DFT results

crystal, system, method, remark, "t(E_pot,max) [fs]", displacement of the primary knock-on atom from its lattice site at maximum potential energy [Å], Ga–Ga distance of closest approach in the simulation cell [Å], shortest Ga-In interatomic distance in the supercell during the trajectory [Å], shortest Ga-O interatomic distance in the supercell during the trajectory [Å], shortest Ga-Zn interatomic distance in the supercell during the trajectory [Å]
indium gallium zinc oxide (InGaZnO₄), "lattice O atom given an initial recoil energy, layered, Ga/Zn-ordered structure, axes b < a < c, bonded to 1 Ga and 3 In, 182-atom cell at 0 K, kicked along [-1 0.76 0.51], 20° from pointing at a bonded neighbour, on a line that passes 0.8 Å from the In atom 2.1 Å ahead, one trajectory after a recoil of 29.7 eV", r²SCAN molecular dynamics, "may be off, as a trajectory didn't conserve energy well", 90.0, 4.29, 2.82, 2.79, 1.68, 2.79